First-principles data

[r²SCAN] Ba6Mg2In (#69), (100) surface, 6.1 Å film: work function = 2.42 eV
[r²SCAN] SrCo4Ge6 (I-42m), (001) surface, 4.3 Å film: work function = 4.94 eV
[r2SCAN+D3(BJ)-ATM] HfZr3S6Se2 (#10), tantalum substitutional on zirconium (site 3 of 3), 1 in 6 (remark: doubtful: the moment doesn't fit the electron count, so bands are partly filled on this k-mesh): total spin magnetic moment of the cell = 0.556 μ_B, largest atomic spin magnetic moment = 0.247 μ_B
[rSCAN] Ge2STe (#11), (010) surface, 10.0 Å film: EA = 4.10 eV
[r²SCAN] La2ZnIn (#123), (110) surface, 13.3 Å film: work function = 3.13 eV
[PBEsol] Ti3Ni (#44), cobalt substitutional on nickel, 1 in 9: near-Fermi-level density of states (DOS, window half-width ≈ 0.4 eV) = 1.190 states/eV per atom
[PBEsol] Cu2Al2STe3 (C2): theoretical bandgap energy = 0.99 eV
[r²SCAN] FeIr2 (P-3m1), (11-20) surface, 6.7 Å film: magnetic moment per atom = 1.17 μ_B/atom
[LDA] ZrPtGe (#62), (001) surface, 3.8 Å film (remark: doubtful: it includes the strain energy of another functional's geometry): γ_surf = 2.24 J/m2
[EAM (force field)] Ta3WMo8 (#71): isotropic shear modulus μ (Hill approximation) = 108.5 GPa, aggregate Young's modulus Y (VRH) = 284.6 GPa, ν (Hill average) = 0.312, polycrystalline longitudinal sound velocity = 5.572 km s⁻¹, transverse elastic wave velocity in the polycrystal = 2.912 km s⁻¹, elastic Debye temperature θD = 383.6 K
[MACE-MPA-0 (machine-learned potential)] BaSrIr2O6 (P3m1): highest zone-center phonon frequency of the computed cell = 612.0 cm-1
[r2SCAN+rVV10] CrCo4Ga3 (#123), neutral cobalt vacancy (8-fold site), 32-atom cell, from the pure elements (remark: doubtful): E_form = 0.29 eV
[PBEsol] FeCoPt (I4mm), (110) surface, 5.7 Å film: average distance from each atom to its closest neighbor = 2.437 Å, distance between the top and bottom atomic planes of the slab = 3.855 Å, minimum atomic pair distance r_min = 2.317 Å
[HSE06] GdIrIn (#157), rhodium substitutional on iridium (next to 6 Gd and 3 In), 1 in 9: ΔE_sub = -0.29 eV
[r²SCAN] V3Mo (#225), tungsten substitutional on molybdenum, 1 in 8: near-Fermi-level density of states (DOS, window half-width ≈ 0.4 eV) = 1.357 states/eV per atom
[CAM-B3LYP] ZnTe (#216), silicon substitutional on zinc, 1 in 16: theoretical largest Eg near the Fermi energy = 3.762 eV, theoretical energy separation between the highest filled and lowest empty states = 3.762 eV; vs experiment: undoped ZnTe (F-43m): band gap = 2.3 eV (300 K)
[LDA] TiSbSe4 (C2/m), sheet, 3 layers: work function = 5.84 eV
[r²SCAN] CdHg2SeTe2 (#5), aluminum substitutional on cadmium, 1 in 4: ΔE_sub = 0.78 eV
[r²SCAN] AgInSe2 (R-3m), Cd substituting for Ag, 1 in 7: lattice parameter a = 3.976 Å, length of lattice vector c = 19.87 Å, average distance from the dopant site to its 6 nearest neighbors = 2.849 Å, volumetric strain based on volume per atom = 0.496 %
[PBEsol] MgPb3S4 (#12), silver substitutional on magnesium, 1 in 6: lattice parameter a = 6.999 Å, lattice constant b = 4.032 Å, length of lattice vector c = 26.81 Å, average distance from the dopant site to its 6 nearest neighbors = 2.797 Å, volumetric strain based on volume per atom = -0.166 %
[rVV10] NaGeBiTe3 (#156): harmonic average of the effective mass of holes over crystal directions = 0.436 m_e
[r²SCAN] OsRuP4 (#10), cobalt substitutional on ruthenium, 1 in 8: total spin magnetic moment of the cell = 1 μ_B, largest atomic spin magnetic moment = 0.791 μ_B
[LAK] InGa2AlSb4 (#121), neutral indium antisite on the aluminum site, 32-atom cell, from the pure elements (remark: doubtful: it includes the strain energy of another functional's geometry): E_form = 0.22 eV
[rigid-ion Morse (force field)] ZnSnO3 (#30), (010) surface, 3.9 Å film: γ_surf = 1.61 J/m2
[optPBE-vdW] Sc4AsTe3 (#65): near-Fermi-level density of states (DOS, window half-width ≈ 0.4 eV) = 0.641 states/eV per atom
[HSE12] orthorhombic perovskite CaVO3, scandium substitutional on calcium, 1 in 8 (remark: doubtful: the cells may be in different spin or electronic states, so their differences needn't come from the stated change): total spin magnetic moment of the cell = 9 μ_B
[BEEF-vdW] Pd8SnSb2 (#12), (110) surface, 7.8 Å film (remark: doubtful: it includes the strain energy of another functional's geometry): γ_surf = 1.14 J/m2
[PBEsol] Sc2As (#129), (101) surface, 13.9 Å film: γ_surf = 1.70 J/m2
[HSEsol+SOC] BaO3 (#41): theoretical bandgap energy = 4.18 eV
[r2SCAN+rVV10] Ta2SnO6 (#12), (110) surface, 14.1 Å film: ionization energy = 5.72 eV
[HSE06] RuWNiCuAl4 (#42): theoretical bandgap energy = 0.00 eV
[r2SCAN+rVV10] FeAl6Ge2 (#189): average volume per atom = 15.7 Å3/atom